Calculated properties

Crystal	Space group	Method	Computed band gap [eV]	experiment
O3-NaO₂Sc	R3̄m, #166	DFT-HSE06	5.83	-
BiCuIO₆	C2/c, #15	DFT-r2SCAN	0.99	-
corundum-type O₃Rh₂	-	GW (G0W0 from r2SCAN)	1.62	band gap = 1.4 eV (I)
Ag₂F₄MoO₂	C2/m, #12	r2SCAN+rVV10	1.06	-
Cu₂NiO₃	Pmmn, #59	DFT-HSE06	3.23	-
Cl₆Fr₂KY	Fm3̄m, #225	DFT-HSE06	6.40	-
FrS₃	P1̄, #2	r2SCAN+rVV10	1.74	-
O₂₀VZr₉	P1, #1	DFT-HSE06	3.19	-